vinyltrimethylsilane adsorbed on α-cristobalite SiO2(101) with 4.9 single silanols per nm², molecular adsorbate, areal density 0.61 nm⁻²; ωB97M-V//r2SCAN+rVV10 (remark: the same calculation in r2SCAN+rVV10 missed its lab check); binding energy to the surface (negative if bound): -0.63 eV